Within ωB97X-D3(BJ), the entrance-channel complex of the gas-phase TaFI4 + HF → TaF2I3 + HI protolysis (2S+1 = 1) is found to have a distance between the H and I atoms that become bonded in the reaction of 2.55 Å and a Mayer bond order of the H–I bond formed in the reaction of 0.08.